First-principles data

* PtRhNi (space group P3m1): SevenNet-0 (machine-learned potential) K_0 235 GPa
* monoclinic Fe₃RhNi₈ (space group C2/m): MACE-MPA-0 (machine-learned potential) K_0 209 GPa
* AlInS2 (space group R-3m), on the lattice of ScInS2: DFT-PBEsol K_0 44 GPa
* tetragonal La₂MnRu₃As₄ (space group P4̄m2): SevenNet-0 (machine-learned potential) K_0 104 GPa
* ZrPt4Au4 (space group I4/mmm): EAM (force field) K_0 172 GPa
* trigonal Sc₄Sb₂AsP (space group P3̄m1): DFT (r2SCAN) K_0 83 GPa
* K2FeSe2 (space group Ibam): PET-OMat-S (machine-learned potential) K_0 20 GPa
* orthorhombic BaAl₂B₂O₇ (space group Cmcm): SevenNet-l3i5 (machine-learned potential) K_0 82 GPa
* orthorhombic AgNa₄Cl₅ (space group Immm): hybrid DFT (HSE06) K_0 28 GPa
* tetragonal SnGeTe₂ (space group P4/mmm): DFT (LDA) K_0 53 GPa
* Cr6CoNi (space group P-6m2): MEAM (force field) K_0 188 GPa
* tetragonal KCdCl₂Br (space group P4/mmm): DFT (r2SCAN) K_0 34 GPa
* rhombohedral Cr₄TiC₅ (space group R3̄m): PET-OMat-S (machine-learned potential) K_0 267 GPa
* tetragonal Ir₂CoNiAl₄ (space group P4mm): PET-OMat-S (machine-learned potential) K_0 194 GPa
* Fe6IrSi (space group R-3m): DFT-PBEsol K_0 211 GPa
* trigonal Cd₄Zn₄Se₇Te (space group P3m1): Stillinger-Weber (force field) K_0 60 GPa